| Compound | Space group | System | Functional | Remark | Result |
|---|---|---|---|---|---|
| AlAs | F-43m | compressed along the [100] axis, cell otherwise free to relax | r²SCAN | - | transverse strain perpendicular to the loading direction and to [010] at 0.8% compressive strain 0.3 %; transverse strain perpendicular to the loading direction and to [010] at 2% compressive strain 0.7 %; transverse strain perpendicular to the loading direction and to [010] at 4% compressive strain 1.4 %; transverse strain perpendicular to the loading direction and to [010] at 6% compressive strain 2.1 %; transverse strain perpendicular to the loading direction and to [010] at 8% compressive strain 2.9 %; transverse strain perpendicular to the loading direction and to [010] at 10% compressive strain 3.7 % |
| zincblende ZnS | F-43m | Ag–H defect pair (Ag_Zn–H_i), energetically preferred configuration in each charge state | HSE | the pair may not be bound; not checked against measurements | (0/2−) thermodynamic transition level above the valence band edge 3.05 eV; dε(0/-2)/dP, referenced to the VBM -8 meV/GPa; pressure derivative of the (0/-2) level depth below the conduction-band minimum 71 meV/GPa |
| indium gallium oxide (amorphous, 2 In per 1 Ga) | - | In atom (bonded to 6 O; 2.54 Å from the defect) at interstitial H (charge +1; as a hydroxyl; nearest metals In at 2.5 Å, In at 2.5 Å, In at 2.6 Å, In at 2.9 Å and Ga at 3.0 Å) | HSE06 on r2SCAN geometries | such values missed their lab check, which had only other elements; a learned potential made the glass | indium-115 quadrupolar coupling C_Q -167 MHz |
| a free-standing (001) film of 6 cation layers cut from monoclinic (P21/c) Hf0.5Zr0.5O2 | - | Hf and Zr in alternate planes, 2×1 cell, bare, doped with 1 Ge for Hf per 53 Å² cell, dopants in the outermost cation layer at the face with the lower vacuum level before doping | LDA on r2SCAN+rVV10 geometries | not checked against measurements; includes a lasting rearrangement of the host | Ge solution energy with rutile GeO2 as reactant and monoclinic HfO2 as product -0.412 eV per Ge; change in the vacuum-level step ΔE_vac due to doping (high-E_vac minus low-E_vac surface, labeled before doping) -0.61 eV |
| bare hexagonal La2O3(0001) | - | C atom (bonded to 3 H and Si; one of 6 alike) of intact adsorbed SiMe3(NHSiMe3), coverage 0.83 per nm² | r2SCAN+rVV10 | - | bonded C–H distance 1.09 Å; bonded C–Si distance 1.88 Å; z − z(top heavy atom of the adsorbate-free surface) 5.0 Å |
| loss of one H atom from adsorbed CH3CH(CH3)OH to the Mo(110) surface, leaving CH3CH(CH2)OH* and H*, at a N(CH3)2 precoverage of 4.5 per nm² | - | in-plane cell area 1.12 nm² | RPBE//rev-vdW-DF2 | the layer rearranges into a higher form than its reference, and a lower one may exist; it binds differently on the clean surface | change in apparent activation energy relative to the clean surface, both measured from the gas phase 1.68 eV |
| 4H-SiC | - | Cl–Ti defect pair (Cl_C–Ti_Si), 4H polytype, charge 0, spin 1/2, on the quasi-cubic site of C and the quasi-cubic site of Si, about Cs symmetry, nucleus: Ti with 4 C at 1.96 to 2.39 Å, 1 Cl at 2.41 Å and 1 Si at 2.64 Å, part of the defect and with the most spin | PBEsol on HSE06 geometries | not checked against measurements; the ground state is unsure | ⁴⁷Ti QCC 55.9 MHz |
| bare rutile TiO2(110) | - | ordered monolayer of C6H6O (R-OH → RO* + H*, R = phenyl, H* on a surface anion) | r2SCAN+rVV10 on rev-vdW-DF2 geometries | not checked against measurements; sensitive to the slab's thickness; a small difference, which magnifies errors; at one density or more, not every molecule is bonded to the surface; at one density or more, protons moved, so the layer isn't quite the equation's product | incremental reaction energy per added molecule (3.49 → 5.23 nm⁻², negative if exothermic) -0.5 eV |
| free-standing ZrO2 slab (parent phase: monoclinic P21/c, orientation: (-111), cation layers: 6) | - | with 2 H2O taken up on each face, doped with 1 Ge for Zr per 44 Å² cell, dopants in the middle layers | r2SCAN+rVV10 | not checked against measurements | Ge solution energy with rutile GeO2 as reactant and monoclinic ZrO2 as product 1.132 eV per Ge |
| transition state in the aqueous oxidation of the Si-H bond of SiH(SiH3)2-H (a cluster model of silicon) by H2O2 with HF | - | 3 further explicit waters, etchant at 1 mol/L, its parts already together, one-step oxidation; at this point: Si-O forms, H-O forms, Si-H breaks, O-O breaks and 4 H transfers | B3LYP-D4/C-PCM | - | Si–H distance to the leaving group 1.547 Å; absolute value of the imaginary frequency 549 cm^-1; length of the forming Si–O bond 1.879 Å; attack angle relative to the bond to the leaving group 63 deg |
| a free-standing (100) film of 6 cation layers cut from polar orthorhombic (Pca21) Hf0.5Zr0.5O2 | - | polar axis c, Hf and Zr in alternate planes, with 2 × (O added as a peroxide) on each face per 26 Å² cell | HSE06 on r2SCAN+rVV10 geometries | not checked against measurements; the bare film is only metastable | ΔE_rxn for bare film + O2 → surface peroxide, per O added (negative if exothermic) 0.530 eV; ionization potential change ΔI compared with the bare slab (bulk valence band top to vacuum level, both faces averaged) 1.29 eV |
| cubic Y2O3 | - | Si–H defect pair (Si_Y–H_i), net charge +2, at the Y lattice position having 6 O atoms 2.25 to 2.33 Å away | r²SCAN | - | Q_O (Bader, single atom at r = 3.7 Å from the defect centre) -1.59 e; Q_O (Bader, single atom at r = 3.8 Å from the defect centre) -1.46 e; Q_O (Bader, single atom at r = 3.9 Å from the defect centre) -1.45 e; Q_O (Bader, single atom at r = 4.0 Å from the defect centre) -1.42 e; Q_Y (Bader, single atom at r = 4.2 Å from the defect centre) 2.19 e; Q_Y (Bader, single atom at r = 4.6 Å from the defect centre) 2.21 e |
| AlV2C | P6_3/mmc | Pd diffusion via vacancies, substituting for Al, as a complex with a vacant Al site | r²SCAN | - | transition-state palladium magnetic moment 0 μB; defect relaxation volume in the saddle-point configuration 1.9 Å³; closest Pd-Al contact in the saddle-point configuration 2.40 Å; closest Pd-V contact in the saddle-point configuration 2.49 Å |
| gas-phase abstraction SiH(N(CH3)2)3 + H → SiH(N(CH2)(CH3))(N(CH3)2)2 + H2 | - | - | PBE0-D3(BJ)//ωB97X-D3(BJ) | the same calculation in ωB97M-V missed its lab check on activation energies | Δ‡H at 298 K (doublet PES, referenced to separated reactants) -4.3 kJ mol⁻¹ |
| AlF3 | - | F primary knock-on atom (PKA), α-AlF3 structure, struck atom bonded to 2 Al, 176-atom cell, T = 0 K, recoil about 3° off [10-10] and 49° off the nearest bond vector, passing 0.3 Å from the F atom 5.0 Å ahead, one 29.7 eV recoil run | HSE06 on r2SCAN geometries | not checked against measurements | stored energy E_stored of the displacement damage after structural relaxation 5.42 eV |
| vacancy-compensated Sr-doped Pca2₁ HfO2, Sr on 3.12% of cation sites and vacancies on 1.56% of O sites | - | Hf31SrO63 SQS (one configuration), (001) film strained biaxially by +2%, collective polarization reversal, o-t-o path | r2SCAN+rVV10 | the tetragonal structure is no minimum here, so the path may pass by others | mean displacement of the anion sublattice relative to the cation sublattice 0.491 Å; path-averaged effective charge of an anion -1.86 e |
| freestanding GaN thin film with (0001) orientation and 6 cation layers derived from the wurtzite structure (P63mc) | - | 2×2 cell, adsorbates: NH2⁻ (positive face) and H⁺ (negative face), coverage 2 per 35 Å² on each face | PBEsol on r2SCAN+rVV10 geometries | not checked against measurements; unsure, as the film's gap is nearly or fully closed in r2SCAN+rVV10; includes the effect of the field from its faces' net charge | slab energy in excess of the bulk crystal and free NH3 at 0 K, divided by the total area of both surfaces 1.134 J/m²; energy relative to bulk wurtzite (P63mc) and isolated NH3 at 0 K 207.3 meV per cation; energy of reaction of the pristine film with NH3, per charge pair formed on its faces (negative if exothermic) -4.276 eV |
| ordered Mg0.75Cd0.25Te | P-43m | Al dopant on a Cd site (Al_Cd), atomically ordered alloy | HSE | a further charge may be stable; this method missed its lab check | most positive stable charge state 1 e; lower end of the stable charge-state range -1 e |
| H/Ge(110) (H-capped everywhere but the reacting site) | - | band of the antisymmetric Ge-B stretch of BH2 bonded to two Ge (mixed with the motion of the slab's own bonds; one mode per cell) at the reacting site after the step B2H6(g) → BH3* + BH3(g) (at two bonded surface atoms (bare Ge and bare Ge)), in-plane cell area of 1.4 nm² | r2SCAN+rVV10 | the product may have lower forms | harm. freq. 308 cm^-1; harmonic frequency ω of the deuterated analog (D for H) 288 cm^-1 |
| Pt | Fm-3m | I(i) migration, on the way I takes a site of Pt and pushes that atom out, under 1 bar of I2, as if the solution stayed dilute and no compound formed | r2SCAN+rVV10 + harmonic transition-state theory on rescaled r2SCAN geometries and vibrations | not checked against measurements; run without spin, though r2SCAN would give the crystal moments; the small cell strains the interstitial, raising its energy; the small cell strains the saddle, raising its energy; one saddle of the network is mostly a move of host atoms, with an assumed prefactor | base-10 logarithm of the permeability in atoms per meter per second at 100 °C -90.2; base-10 logarithm of the permeability in atoms per meter per second at 400 °C -41.8; base-10 logarithm of the permeability in atoms per meter per second at 800 °C -19.4 |
| one Pt atom filling a single Ti vacancy 5.1 Å beneath the Si/Ti-terminated (210) facet of TiSi | - | in the b < c < a setting | RPBE on rescaled rev-vdW-DF2 geometries | the same calculation in rev-vdW-DF2 missed its lab check on pure metals | energy to replace one titanium atom with platinum using the elemental solids as reservoirs 1.63 eV |
| Hf diffusion along the Σ7 (21-30)[0001] symmetric tilt grain boundary in hcp Ru | - | - | r²SCAN | this method missed its lab check | E(substitutional Hf) − E(most stable Hf state there) 0.00 eV; E(Hf_Ru + V_Ru pair) − E(most stable Hf state there) 1.20 eV; Hf interstitial(cy) energy relative to the Hf ground-state configuration there 0.97 eV |
| gaseous SbH2(NHtBu) | - | name: (tert-butylamido)dihydridoantimony | CCSD(T)//ωB97X-D3(BJ) | not checked against measurements | vertical IE 8.59 eV |
| reaction SiH3CH3* → CH3* + SiH3* on Si-terminated tetragonal MoSi2(112) precovered with 8.1 Cl per nm² | - | in-plane cell area 1.24 nm² | RPBE//rev-vdW-DF2 | the surface itself rearranges; the layer rearranges into a higher form than its reference, and a lower one may exist; the layer has a lower arrangement that the search missed; may include a further rebuilding of the surface | Ea,rev (from separately adsorbed products) 2.03 eV |
| Co2Si | Pnma | randomly located oxygen interstitial defects (O_i), c = 3.1/100 per lattice site, FM starting guess | GGA-PBEsol | any ferromagnetism of this host is weak, and may not be real | N(EF) 0.77 states/(eV atom) |
| bixbyite In2O3 | Ia-3 | Ti on In's site next to a vacancy of In, on the In site with 6 O neighbours at a mean 2.18 Å and the In site with 6 O neighbours at a mean 2.19 Å, net spin 1 μB at charge -1 and 0 μB at charge -2, in a metastable form at charge -1 | HISS | one charge is never the lowest (negative U); the host also self-traps holes; such barriers missed their lab check, and real ones can be far lower | Marcus activation energy for hole capture by the defect in charge state -2 0.10 eV |
| gas-phase insertion reaction of SiF2 with WOF4 giving WO(SiF3)F3 | - | - | r2SCAN-D4//ωB97X-D3(BJ) | the same calculation in ωB97M-V missed its lab check on transition metals' reaction enthalpies | molar reaction enthalpy ΔrH at T = 298 K -150.6 kJ mol⁻¹ |
| alpha-CaF2 | - | O–vacancy defect pair (O_F–Va_F), charge -1, C2v symmetry, local vibrational mode: the 2nd highest of 3 | HSE06 at r2SCAN's lattice | - | harm. freq. 470 cm^-1 |
| the product complex of the gas-phase ligand exchange GaH(C2H5)2 + BH3 → GaH2(C2H5) + BH2CH2CH3 | - | singlet | PBE0-D3(BJ)//ωB97X-D3(BJ) | not checked against measurements | ΔH_298 with respect to the isolated reactants -165.0 kJ mol⁻¹ |
| amorphous indium gallium zinc oxide with an atomic ratio of In:Ga:Zn = 3:2:1 | - | O atom (bonded to 3 In and 1 Ga; 2.60 Å from the defect) at an O vacancy (charge +2; the missing O was bonded to 4 In; nearest metals In at 2.2 Å, In at 2.4 Å, In at 2.5 Å, In at 2.5 Å and In at 3.0 Å) | r²SCAN | such values missed their lab check; a learned potential made the glass | ¹⁷O C_Q 3.47 MHz; EFG asymmetry parameter η 0.19 |
| uncovered (0001) face of cobalt | - | surface Co atom (bonded to 9 Co, and to O of the adsorbate; 0.1 Å above the adsorbate-free surface's top heavy atom) beside intact adsorbed H2O, coverage = 1.19/nm2 | PBEsol ΔSCF on r2SCAN+rVV10 geometries | its calibration, in a metal, may not carry over; about the mean of a spin-split line | binding energy of the Co 2p3/2 photoemission line (zero at the Fermi level, calibrated using one measured line) 778.20 eV |
| perovskite (BaTiO3)_8 containing 2 Ba-site Nd and 2 Ti-site Al | - | one quasirandom supercell, relaxed to zero stress, Cm, pseudocubic axes chosen so that a ≤ b ≤ c | DFT-LDA | the same calculation in r2SCAN+rVV10 missed its lab check; the cell is polar, so this may be a frozen ferroelectric's response | soft TO mode frequency for E ∥ a 43 cm^-1; soft-mode frequency (E ∥ b) 92 cm^-1; soft-mode wavenumber along c 92 cm^-1; proportion of the ionic dielectric response along a arising from the soft phonon 0.83; soft-mode dielectric strength normalised to the sum over all polar phonons (E ∥ b) 0.16; Δε_soft/ε_ion along c 0.16 |